Calculated properties

[HSE] CsK3S2 in P-4m2, #115: calculated minimum vertical band gap = 3.106 eV